Y2HfGa2 in P4/mbm, (100) face, 10.9 Å thick film by v2-sregTM → work function 3.22 eV
MgSc5Ir4 in P4/mmm, (110) face, 6.6 Å thick film by GGA-PBEsol → density of states within about 0.2 eV of the Fermi energy 0.740 states/eV per atom